Q: What does r2SCAN meta-GGA give for Si→Rh substitution (Si in place of Rh) at the Σ3 (111)[1-10] symmetric tilt GB in CsCl-structure RhAl (energetically preferred site, 0.61 nm² of boundary area per solute atom)?
A: The shortest Si-Rh distance from the solute is 2.35 Å, the shortest Si-Al distance from the solute is 2.64 Å and the Voronoi volume of the Si solute is 14.1 Å³.

Task: estimate the r2SCAN meta-GGA result for Si at the Rh/TaN coincidence phase boundary, (111) plane of Rh against the Ta-terminated (0001) plane of WC-type TaN (lowest-energy site, one solute atom per 1.00 nm², 16:13 surface unit cell match, twist angle 13.9°, TaN strain 1.5% and 1.5%) (remark: an idealized interface, with no sites tried inside the TaN).
Answer: shortest Si-Rh distance from the solute 2.55 Å, Bader charge of the Si solute 0.62 e and Voronoi volume of the Si solute 13.4 Å³

Q: What does r2SCAN meta-GGA give for interfacial Si in the Rh(111)/bcc-Ta(110) coincidence-lattice supercell (lowest-energy site, 1 solute per 0.75 nm², 6:5 coincidence of surface cells, 19.5° rotation, Ta strained -0.4% and -2.4%) (remark: an idealized interface, with no sites tried inside the Ta)?
A: The shortest Si-Rh distance from the solute is 2.56 Å, the Bader charge of the Si solute is 0.65 e and the Voronoi volume of the Si solute is 13.4 Å³.